Re25Ge4 in I-43m was studied in r2SCAN, where its magnetic moment equals 0.0 μB per atom.
tetragonal MgIn$_2$Te$_4$ in P-42c was studied in r²SCAN+rVV10, where its magnetic moment equals 0.0 μB per atom.
orthorhombic La$_2$RuN$_3$ in Immm was studied in r2SCAN, where its magnetic moment equals 0.0 μB per atom.
Within HSE06, monoclinic Pb$_5$Zr$_4$TiO$_{15}$ in Cm is found to have a magnetic moment of 0.0 μB per atom.